Simulation summary

InGaZnO₄ (indium gallium zinc oxide), O recoil, layered, Ga/Zn-ordered structure, axes b < a < c, bonded to 2 Ga and 2 Zn, 182-atom cell at 0 K, kicked along [-0.03 -1 -0.16], 44° from pointing at a bonded neighbour, on a line that passes 0.7 Å from the Ga atom 3.9 Å ahead, one trajectory after a recoil of 17.2 eV
functional: RPBE on r²SCAN geometries
remark: not checked against measurements; may be off, as a trajectory didn't conserve energy well; may depend on the k-points and the cell's size
potential energy over the perfect crystal's (at the trajectory's highest frame): 12.22 eV

interstitial O near the interface of nitrided SiO2 on Si(110), 1.9 Å into the Si from interface 1, bonded to 2 Si at charge 0, Fermi level at the VBM of Si, against O2 molecules
functional: HISS
remark: one site in one model; not checked against measurements
formation energy (charge 0): -2.97 eV

the aqueous cleavage of the Si-Ge bond of Si(OH)F2-GeH3 (a cluster model of SiGe) by water, 3 further explicit waters, in pure water, associative path
functional: ωB97M-V/C-PCM//B3LYP-D4
remark: this method missed its lab check; the change with temperature is unreliable; ωB97M-V's barriers for Ge and SiGe are far above those from measured etch rates
log10 of the Eyring rate per bond in s⁻¹ (80 °C, in pure water): 0.0
log10 of the Eyring rate per bond in s⁻¹ (160 °C, in pure water): 0.9

free-standing (101)-oriented anatase TiO₂ film (I41/amd, 6 cation layers thick), 2×1 cell, bare, doped with 1 Ca for Ti and 1 O vacancy per 39 Å² cell, dopants in the outermost cation layer
functional: one-shot HSE06 on r²SCAN+rVV10 orbitals and geometries
remark: the same calculation in r2SCAN+rVV10 missed its lab check
segregation energy from the film's middle (negative if favorable): -0.959 eV per Ca